DFT results

At the r²SCAN level, Ca3In2Mg [Cmmm] shows a number of 5s electrons per indium atom in filled states of 1.6, a DOS-weighted average of E − E_F over occupied In 5s states of -5.20 eV, a number of 5p electrons per indium atom in filled states of 3.1 and a DOS-weighted average of E − E_F over occupied In 5p states of -1.39 eV.

According to r²SCAN, GaLa5 [C2/m] has a number of 5d electrons per lanthanum atom in filled states of 2.2, a DOS-weighted average of E − E_F over occupied La 5d states of -1.03 eV, a number of 4f electrons per lanthanum atom in filled states of 0.1, a DOS-weighted average of E − E_F over occupied La 4f states of -0.68 eV, a number of 4s electrons per gallium atom in filled states of 1.2 and a DOS-weighted average of E − E_F over occupied Ga 4s states of -6.00 eV.

At the r²SCAN level, Ag3AuCa3 [R-3] shows a number of 4d electrons per silver atom in filled states of 9.9, a DOS-weighted average of E − E_F over occupied Ag 4d states of -5.02 eV, a number of 5d electrons per gold atom in filled states of 9.8 and a DOS-weighted average of E − E_F over occupied Au 5d states of -4.84 eV.

At the r2SCAN+U level, Ni2V3W(PO4)6 [P1] shows a number of 3d electrons per nickel atom in filled states of 8.2, an occupied Ni 3d band center relative to the valence band maximum of -4.82 eV, a number of 3d electrons per vanadium atom in filled states of 3.1, an occupied V 3d band center relative to the valence band maximum of -2.44 eV, a number of 5d electrons per tungsten atom in filled states of 3.3 and an occupied W 5d band center relative to the valence band maximum of -6.04 eV.

According to r²SCAN, Ga16Ni3Sc4 [P4/mmm] has a number of 4p electrons per gallium atom in filled states of 2.2 and a DOS-weighted average of E − E_F over occupied Ga 4p states of -4.20 eV.

According to r²SCAN, BaP2Pt2 [P4/nmm] has a number of 5p electrons per barium atom in filled states of 6.0, a DOS-weighted average of E − E_F over occupied Ba 5p states of -13.53 eV, a number of 5d electrons per platinum atom in filled states of 8.9, a DOS-weighted average of E − E_F over occupied Pt 5d states of -4.06 eV, a number of 3p electrons per phosphorus atom in filled states of 3.8 and a DOS-weighted average of E − E_F over occupied P 3p states of -4.35 eV.

At the r²SCAN level, Ca3Hf2ZrAs6 [C2/m] shows a number of 5d electrons per hafnium atom in filled states of 2.7, a number of 4d electrons per zirconium atom in filled states of 2.8, a number of 4s electrons per arsenic atom in filled states of 1.6, a DOS-weighted average of E − E_F over occupied As 4s states of -10.65 eV, a number of 4p electrons per arsenic atom in filled states of 4.3 and a DOS-weighted average of E − E_F over occupied As 4p states of -2.56 eV.

According to r2SCAN+rVV10, AgI4MgNa [Imma] has a number of 4d electrons per silver atom in filled states of 9.9, an occupied Ag 4d band center relative to the valence band maximum of -2.53 eV, a number of 5p electrons per iodine atom in filled states of 5.6 and an occupied I 5p band center relative to the valence band maximum of -1.72 eV.

At the r2SCAN+rVV10 level, C14H12Ag2N8S2 [Aea2] shows a number of 1s electrons per hydrogen atom in filled states of 0.6, an occupied H 1s band center relative to the valence band maximum of -5.92 eV, a number of 3p electrons per sulfur atom in filled states of 4.3 and an occupied S 3p band center relative to the valence band maximum of -3.12 eV.

According to r²SCAN, In14SnZn [P4/mmm] has a number of 3d electrons per zinc atom in filled states of 10, a DOS-weighted average of E − E_F over occupied Zn 3d states of -7.38 eV, a number of 5s electrons per indium atom in filled states of 1.3, a DOS-weighted average of E − E_F over occupied In 5s states of -4.49 eV, a number of 5p electrons per indium atom in filled states of 1.7 and a DOS-weighted average of E − E_F over occupied In 5p states of -3.66 eV.

According to r²SCAN, PdZn3 [I4/mmm] has a number of 4d electrons per palladium atom in filled states of 9.6, a DOS-weighted average of E − E_F over occupied Pd 4d states of -3.53 eV, a number of 3d electrons per zinc atom in filled states of 10 and a DOS-weighted average of E − E_F over occupied Zn 3d states of -7.70 eV.

At the r2SCAN+rVV10 level, Tl3U3NpS8 [R-3m] shows a number of 6s electrons per thallium atom in filled states of 1.9, a DOS-weighted average of E − E_F over occupied Tl 6s states of -5.68 eV, a number of 6p electrons per thallium atom in filled states of 0.9, a number of 6d electrons per uranium atom in filled states of 2.2, a number of 5f electrons per uranium atom in filled states of 3.0 and a DOS-weighted average of E − E_F over occupied U 5f states of -0.89 eV.

At the r²SCAN level, BCu2Pt6 [Fm-3m] shows a number of 5d electrons per platinum atom in filled states of 9.0, a DOS-weighted average of E − E_F over occupied Pt 5d states of -3.35 eV, a number of 3d electrons per copper atom in filled states of 9.8, a DOS-weighted average of E − E_F over occupied Cu 3d states of -1.87 eV, a number of 2p electrons per boron atom in filled states of 2.5 and a DOS-weighted average of E − E_F over occupied B 2p states of -6.03 eV.

At the r²SCAN level, Cs2F6Sn [P-3m1] shows a number of 2p electrons per fluorine atom in filled states of 5.7 and an occupied F 2p band center relative to the valence band maximum of -0.82 eV.

At the r²SCAN level, Y2RuB6 [Pbam] shows a number of 4d electrons per yttrium atom in filled states of 2.0, a DOS-weighted average of E − E_F over occupied Y 4d states of -4.05 eV, a number of 4d electrons per ruthenium atom in filled states of 7.0, a DOS-weighted average of E − E_F over occupied Ru 4d states of -3.38 eV, a number of 2p electrons per boron atom in filled states of 2.5 and a DOS-weighted average of E − E_F over occupied B 2p states of -4.38 eV.

At the r²SCAN level, Ga4NiPdSr2 [Amm2] shows a number of 3d electrons per nickel atom in filled states of 8.9, a DOS-weighted average of E − E_F over occupied Ni 3d states of -1.89 eV, a number of 4d electrons per palladium atom in filled states of 9.3, a DOS-weighted average of E − E_F over occupied Pd 4d states of -3.60 eV, a number of 4s electrons per gallium atom in filled states of 1.3 and a DOS-weighted average of E − E_F over occupied Ga 4s states of -6.35 eV.

At the r²SCAN level, Cu2GaSc4Zn [R-3m] shows a number of 4s electrons per gallium atom in filled states of 1.3, a DOS-weighted average of E − E_F over occupied Ga 4s states of -6.60 eV, a number of 4p electrons per gallium atom in filled states of 3.0 and a DOS-weighted average of E − E_F over occupied Ga 4p states of -2.20 eV.

According to r²SCAN, Sc6CoZn3 [P21/m] has a number of 3d electrons per scandium atom in filled states of 2.0, a DOS-weighted average of E − E_F over occupied Sc 3d states of -1.42 eV, a number of 3d electrons per cobalt atom in filled states of 7.8, a DOS-weighted average of E − E_F over occupied Co 3d states of -2.12 eV, a number of 3d electrons per zinc atom in filled states of 9.9 and a DOS-weighted average of E − E_F over occupied Zn 3d states of -7.19 eV.

At the r²SCAN level, TiMn3Ir2Al2 [P-4m2] shows a number of 3p electrons per aluminum atom in filled states of 2.6 and a DOS-weighted average of E − E_F over occupied Al 3p states of -3.89 eV.

According to r²SCAN, AlPdPt2Zn2Zr3 [Amm2] has a number of 3d electrons per zinc atom in filled states of 9.9, a DOS-weighted average of E − E_F over occupied Zn 3d states of -7.27 eV, a number of 3p electrons per aluminum atom in filled states of 2.5 and a DOS-weighted average of E − E_F over occupied Al 3p states of -3.06 eV.

According to r²SCAN, CaLaMg17 [R3m] has a number of 5d electrons per lanthanum atom in filled states of 3.1, a DOS-weighted average of E − E_F over occupied La 5d states of -1.16 eV, a number of 4f electrons per lanthanum atom in filled states of 0.1 and a DOS-weighted average of E − E_F over occupied La 4f states of -0.81 eV.

According to r²SCAN, Ag6Al2La [P4/mmm] has a number of 3p electrons per aluminum atom in filled states of 2.5 and a DOS-weighted average of E − E_F over occupied Al 3p states of -2.42 eV.

According to r2SCAN+rVV10, AgBa8Bi5 [I-4] has a number of 5p electrons per barium atom in filled states of 6.0, an occupied Ba 5p band center relative to the valence band maximum of -13.57 eV, a number of 4d electrons per silver atom in filled states of 10, an occupied Ag 4d band center relative to the valence band maximum of -4.37 eV, a number of 6s electrons per bismuth atom in filled states of 1.8 and an occupied Bi 6s band center relative to the valence band maximum of -9.36 eV.

At the r2SCAN+rVV10 level, AgCsS3Th [Cmcm] shows a number of 5p electrons per cesium atom in filled states of 6.0, an occupied Cs 5p band center relative to the valence band maximum of -7.57 eV, a number of 4d electrons per silver atom in filled states of 9.8, an occupied Ag 4d band center relative to the valence band maximum of -3.34 eV, a number of 6d electrons per thorium atom in filled states of 2.3 and a number of 5f electrons per thorium atom in filled states of 0.7.